Computed values

We ran HSE12s on the (010) facet of Pd2Au3Sn2 [C2/m, monoclinic] (8.7 Å slab) (remark: doubtful) and found that its average DOS within approximately ±0.2 eV of the Fermi level is 0.269 states/eV per atom.